First-principles data

Crystal & Space group & Case & Theory & Result \\
\hline
BeMg3SeTeS2 & Cm & - & DFT (PBEsol) & bulk modulus 54 GPa \\
CdCuAgGeS4 & I-4 & - & DFT (r2SCAN) & hole mass (harmonic mean over directions) 0.372 m_e \\
chalcopyrite MgSiN2 & I-42d & - & PET-OMat-S+D3(BJ) (machine-learned potential) & volume 11 Å³ per atom \\
NaGdSe2 & R-3m & -1.6% biaxial strain in the (0001) plane & mTASK & largest spin moment on one atom 6.802 μB \\